Simulation summary

Task: estimate the LDA result for a (100) slab of gamma′-Cu₃Al (6.4 Å film).
Answer: vacuum work function 4.88 eV

Task: estimate the optB88-vdW result for the (100) surface of PtPdSi (C2/m) (9.8 Å film).
Answer: vacuum work function 4.77 eV